IrPd2Sn4 [R-3m] / r2SCAN / mean imaginary part of the interband dielectric function from 800 to 2500 nm: 25
TlCuZrTe2S [Cmcm] / r²SCAN+rVV10 / real part of the relative permittivity at 633 nm: 14 / imaginary part of the dielectric function at 633 nm: 13
Ba3CeNp2O9 [P-3m1] / HSE06 / calculated minimum direct band gap: 2.33 eV
Sc2La2Sb2P [I4/mmm, tetragonal] / r²SCAN+rVV10 / L* (CIELAB colour): 66 / a* coordinate in CIELAB color space: -1 / b*: 0.00 / CIELAB chroma C*: 1
PdCaBa3 [Pm-3m, cubic] / r2SCAN / principal component of the electric field gradient at the barium site: -6.88 ×10²¹ V/m² / quadrupole asymmetry parameter for barium: 0.00 / size of the Ba NMR quadrupolar coupling CQ: 39.2 MHz / highest zero-field quadrupole resonance frequency of the Ba nuclei: 19.6 MHz / principal component of the electric field gradient at the calcium site: 0.00 ×10²¹ V/m² / principal component of the electric field gradient at the palladium site: 0.00 ×10²¹ V/m²
SrCu2Sb2 [P4/nmm] / r2SCAN / N(EF) including spin-orbit coupling: 0.30 per eV per atom
Au6La2Ca [P6/mmm, hexagonal] / r2SCAN / real part of the relative permittivity at 633 nm: -6.4 / imaginary part of the dielectric function at 633 nm: 9.1
monoclinic Li2V2P3O12 / HSE06 / calculated E_gap: 1.63 eV